First-principles data

Bi₃SbS₆ in Pm by r2SCAN+rVV10 → bulk modulus B 35 GPa
PdAu in I4₁/amd by DFT-r2SCAN → bulk modulus B 169 GPa
BiAsSe in Pnma by r2SCAN+rVV10 → bulk modulus B 35 GPa
Sr₂Sb in I4/mmm by r2SCAN+rVV10 → bulk modulus B 31 GPa